First-principles data

crystal & case & method & remark & isotropic ¹¹B hyperfine coupling a [MHz] & axial ¹¹B hyperfine coupling b (A∥ = a + 2b) [MHz] \\
\hline
h-boron nitride & $\mathrm{C_{N}}$, at the measured lattice, charge 0, spin 1/2, about D3h symmetry, nucleus: B with 3 N at 1.44 to 1.46 Å, 2.9 Å from the atom with the most spin, mean of 3 alike & r²SCAN on HSE06 geometries & in a test radical the isotropic part was over 25% off the all-electron value & -1.56 & -0.47 \\